Computed values

AgVO₄ (No. 2); r2SCAN+U; net magnetization 0.00 μ_B/atom
Sc₃Mg₁₂Si (No. 11); r²SCAN; net magnetization 0.00 μ_B/atom
Si₃₉BC₃₉As (No. 1); r²SCAN; net magnetization 0.00 μ_B/atom
MoCuCd₆As₁₆ (No. 23); r2SCAN+rVV10; net magnetization 0.00 μ_B/atom
AlZr3Si2Se3 (Pmm2); r²SCAN; net magnetization 0.00 μ_B/atom
PbFCl-type CaHCl (No. 129); r²SCAN; net magnetization 0.00 μ_B/atom
BaCa₂Os₄Si₄ (No. 107); r²SCAN; net magnetization 0.00 μ_B/atom
ZrWC2 (R-3m); r²SCAN; net magnetization 0.00 μ_B/atom